First-principles data

compound & symmetry & theory & remark & atomic volume [Å3/atom] \\
\hline
NaLiAgP & F-43m & PET-MAD-S 1.6 (machine-learned potential) & - & 16.4 \\
TaCo2P2 & P-3m1 & hybrid DFT (HSE06) & - & 12.7 \\
Sr2CoZnO2Se2 & P3m1 & hybrid DFT (HSE06) & not the ground state & 20.7 \\
Sn2MoS2Se4 & P-3m1 & r²SCAN+rVV10 & doubtful: two programs disagree under rVV10 & 24.0 \\